Compound & Space group & System & Method & Remark & Result \\
\hline
CoPd$_{5}$Cu$_{6}$Sn$_{4}$ & Fmmm, no. 69 & - & HISS & doubtful: it includes the strain energy of another functional's geometry & E$_{mix}$ (ref. Co$_{3}$Cu$_{3}$Sn$_{2}$ and Pd$_{3}$Cu$_{3}$Sn$_{2}$, both Pmmm) -22.87 meV/atom \\
Ba$_{3}$As (11$\bar{2}$0) surface & R$\bar{3}$m, no. 166 & film 9.2 angstroms in thickness & DFT-PBEsol & - & density of electronic states g(E) within roughly 0.2 eV on either side of the Fermi level 1.317 states/eV per atom \\